Compound, Symmetry, Method, E_f [eV per atom]
zirconium titanium niobium nitride ZrTiNb2N4, "P3m1, no. 156", r2SCAN+D3(BJ)-ATM, -1.61
barium lead scandium oxide Ba2PbSc4O9, "R-3m, no. 166", GGA-PBEsol, -3.07